| compound | system | theory | remark | monolayer C11^2D [N/m] | monolayer C12^2D [N/m] |
|---|---|---|---|---|---|
| bilayer of α-In2Se3-type Al2Te3, upper layer fourfold side up and lower layer fourfold side down, sliding from AbBcA BaCcB to AbBcA CbAaC stacking | sites lettered from the bottom, anions in capitals | r2SCAN+rVV10 | not checked against measurements | 85.0 | 28.7 |